Task: estimate the HSE result for trigonal NiRhF6 (P312).
Answer: magnetic moment per atom 0.4 μ_B/atom

Task: estimate the mBEEF result for tetragonal HfVO4 (P-42_1m) (same cell size and shape as HfNbO4) (remark: doubtful: the cell isn't fully relaxed).
Answer: magnetic moment per atom 0.2 μ_B/atom

Task: estimate the mTASK result for trigonal RuAg3Co2 (P3m1) (same cell size and shape as RuNi3Co2).
Answer: magnetic moment per atom 0.7 μ_B/atom

Task: estimate the r²SCAN result for rhombohedral Co5Pd3 (R3m) (FM state).
Answer: magnetic moment per atom 1.3 μ_B/atom

Q: What does vdW-DF-cx give for rhombohedral Mn2Pd4InSn (R-3m) (ferromagnetic (0001) planes stacked antiferromagnetically)?
A: The magnetic moment per atom is 0.0 μ_B/atom.

Q: What does r²SCAN give for tetragonal Ca2CrO4 (I4/mmm) (ferromagnetic (001) planes stacked antiferromagnetically)?
A: The magnetic moment per atom is 0.0 μ_B/atom.

Task: estimate the r²SCAN result for tetragonal Cr3Pt12Al (P4/mmm).
Answer: magnetic moment per atom 0.6 μ_B/atom

Q: What does LDA give for trigonal YFe2O6 (P-31m)?
A: The magnetic moment per atom is 0.6 μ_B/atom.

Q: What does optPBE-vdW give for tetragonal Cs2BaIrO4 (I-4m2) (remark: not the ground state)?
A: The magnetic moment per atom is 0.0 μ_B/atom.

Task: estimate the GGA-PBEsol result for TaRuCoGa (F-43m).
Answer: magnetic moment per atom 0.2 μ_B/atom

Task: estimate the v2-sregTM result for tetragonal CrPt2Al (P4/mmm) (same cell size and shape as CrPt2Ga).
Answer: magnetic moment per atom 0.0 μ_B/atom

Task: estimate the rVV10 result for monoclinic MnGeCl4 (C2/m).
Answer: magnetic moment per atom 0.8 μ_B/atom